With GGA-PBE, we obtain for a neutral Ge vacancy in α-quartz GeO2 [P3121] (27-atom cell) a mean outward shift of the defect site's first shell of neighbours of -0.232 Å and a largest shift of a host atom of 0.609 Å. Calculations on a neutral phosphorus-on-arsenic antisite (P_As) in trigonal Ga₂AlP₂As [P3m1] (cell size N_atoms = 24) with LDA yield a mean outward shift of the defect site's first shell of neighbours of -0.055 Å and a largest shift of a host atom of 0.063 Å. With GGA-PBE, we obtain for a neutral titanium monovacancy (V_Ti) in osbornite (titanium nitride) (cell size N_atoms = 32) a mean outward shift of the defect site's first shell of neighbours of 0.041 Å and a largest shift of a host atom of 0.065 Å. Calculations on a neutral S vacancy (next to 6 Cd) in PbCd4S5 [C2/m] (30-atom cell) with GGA-PBEsol yield a mean outward shift of the defect site's first shell of neighbours of -0.270 Å and a largest shift of a host atom of 0.498 Å. Calculations on a neutral O vacancy (next to 1 Nb and 2 V) in NbVO5 [Cm] (28-atom cell) with r²SCAN yield a mean outward shift of the defect site's first shell of neighbours of -0.025 Å and a largest shift of a host atom of 2.552 Å. With LDA, we obtain for a neutral oxygen monovacancy (V_O) in monoclinic PdCrO₂ [C2/m] (cell size N_atoms = 32) a mean outward shift of the defect site's first shell of neighbours of -0.193 Å and a largest shift of a host atom of 0.377 Å. Calculations on a neutral Hf-on-Zr antisite (site 1 of 2) in HfZr3CN3 [Pmmm] (32-atom cell) with r²SCAN yield a mean outward shift of the defect site's first shell of neighbours of -0.025 Å and a largest shift of a host atom of 0.027 Å. With GGA-PBEsol, we obtain for a neutral oxygen monovacancy (V_O) (site 4 of 6) in trigonal MgZn₂O₃ [P3m1] (cell size N_atoms = 36) a mean outward shift of the defect site's first shell of neighbours of -0.227 Å and a largest shift of a host atom of 0.319 Å. Calculations on a neutral sulfur-on-selenium antisite (S_Se) (next to 3 Ti) in trigonal TiMoS₂Se₂ [P3m1] (cell size N_atoms = 24) with r2SCAN+rVV10 yield a mean outward shift of the defect site's first shell of neighbours of -0.034 Å and a largest shift of a host atom of 0.036 Å. With rev-vdW-DF2, we obtain for a neutral selenium-on-hafnium antisite (Se_Hf) (next to 3 S and 3 Se) in trigonal Hf₂ZrS₃Se₃ [P3m1] (cell size N_atoms = 36) a mean outward shift of the defect site's first shell of neighbours of 0.023 Å and a largest shift of a host atom of 0.141 Å. With r²SCAN, we obtain for a neutral Zn vacancy (site 4 of 6) in Zn3SeTe2 [P3m1] (36-atom cell) a mean outward shift of the defect site's first shell of neighbours of -0.181 Å and a largest shift of a host atom of 0.216 Å. With r²SCAN, we obtain for a neutral niobium-on-aluminum antisite (Nb_Al) in tetragonal AlNbO₄ (aluminum niobate) [I4̄m2] (cell size N_atoms = 30) a mean outward shift of the defect site's first shell of neighbours of 0.048 Å and a largest shift of a host atom of 0.113 Å.